compound  case  method  remark  O K-edge onset energy (σ = 0.25 Mb) [eV]  centroid energy of the O K-edge absorption spectrum between 528 and 548 eV [eV]  E_peak (O K-edge XAS, peak 1 of 3) [eV]  E_peak (O K-edge XAS, 2nd of 3 peaks) [eV]  energy position of peak 3 of 3 in the O K-edge absorption spectrum [eV]
amorphous InGaZnO4  O atom (neighbours Zn at 1.93 Å (which has 5 O), Zn at 1.96 Å (4 O), Zn at 2.13 Å (4 O), In at 2.36 Å (6 O)), defect-free, quenched sample 8, 1 eV broadening, energy scale calibrated to ZnO's measured peak  r2SCAN with half a core hole  such values missed their lab check; a learned potential made the glass  531.46  538.63  533.5  537.6  541.0